DFT (r2SCAN) predicts that the fcc Cu(111) / 1 atomic plane of bcc Mo(110) / fcc Cu(111) junction (listed from the bottom up, matched at 10:8:10 surface cells, strained by up to 1.1%, each crystal's close-packed rows turned from the last one's by 6° then 6°, the two leads aligned) (remark: an idealized interface) has a net sheet charge density of the lower Cu (Bader partitioning) of -2.1 e/nm², a molybdenum net Bader charge per unit area of 4.3 e/nm² and a top Cu net Bader charge per unit interface area of -2.1 e/nm². scalar-relativistic LDA predicts that a neutral La atom interacting with a neutral Ta atom in vacuum (lowest electronic state found, head-on collision, by centre-of-mass energy) (remark: not checked against measurements; lacks spin-orbit coupling, which matters here) has a distance of closest approach at 1 eV of 1.833 Å, a distance of closest approach at 3 eV of 1.779 Å, a distance of closest approach at 10 eV of 1.660 Å, a distance of closest approach at 30 eV of 1.486 Å and a distance of closest approach at 100 eV of 1.237 Å. binary-encounter-Bethe (BEB) theory on Hartree-Fock orbitals with an ωB97M-V threshold gives gaseous SbPhCl2 (name: dichloro(phenyl)antimony) (remark: not checked against measurements) a σ_ion (total, electron impact, 70 eV) of 22.2 Å², a σ_ion (total, electron impact, 100 eV) of 21.3 Å², a σ_ion (total, electron impact, 200 eV) of 16.6 Å², a σ_ion (total, electron impact, 500 eV) of 9.55 Å² and a σ_ion (total, electron impact, 1000 eV) of 5.75 Å². DFT (PBEsol) predicts that Sr3Zr2O7 (Ruddlesden-Popper) ((001) film at +2% biaxial strain, space group Cmc21, the ideal Ruddlesden-Popper cell's axes a ≤ b) (remark: not checked against measurements; the cell is polar, so this may be a frozen ferroelectric's response) has an ionic polarization calculated from formal charges of 9.1 μC cm⁻². HSE06 at r2SCAN's lattice gives the P-F pair (P_C–F_C) in 4H-SiC (4H polytype, charge 0, C1 symmetry) (remark: the structure may be metastable in r2SCAN) a F–Si bond length at the defect of 1.596 Å. rev-vdW-DF2 gives the band of the bend of SiH bonded to Ge and two Si (2 modes per cell) at the reacting site before the step SiH2Cl2(g) → SiH2Cl* + Cl* (at two bonded surface atoms (bare Ge and bare Ge)) on (110)-oriented silicon with hydrogen surface termination outside the reaction site (1.3 nm² cell) (remark: not checked against measurements) an IR band intensity per simulation cell (electric field along the surface normal) of 2.2 km/mol. ωB97M-V//ωB97X-D3(BJ) predicts that gaseous AlMe2I (name: iododimethylaluminium) has an I(5p) character of the hole left by vertical ionisation of 81 %, a C(2p) character of the hole left by vertical ionisation of 16 % and an RMS radius of the orbital vacated by vertical ionization of 2.0 Å. LAK on r2SCAN geometries gives Si3Ge (P-4m2) doped with phosphorus to 1.5×10²¹ atoms/cm³ (occupying 12.5% of the Ge sites) (ordered alloy, periodic array of neutral dopants, at the undoped r2SCAN lattice, no spin-orbit coupling) (remark: the same calculation in HSE06 missed its lab check) an electron optical mass (pristine host, rigid-band model, same carrier concentration) of 0.473 m_0 and a bare plasma frequency ω_p of the pristine host under rigid-band n-type doping to the same carrier density of 2.10 eV.